First-principles data

Task: estimate the PET-OMat-S (machine-learned potential) result for Ba2CuCrF8 (Fmmm) (biaxial ε∥ = +1.5%, (100) plane).
Answer: cell volume per atom 17.7 A^3/atom